Calculated properties

L12 Pd3Sn, palladium-site hafnium, site fraction 1/24 by r2SCAN (remark: doubtful) => ΔE_sub -0.55 eV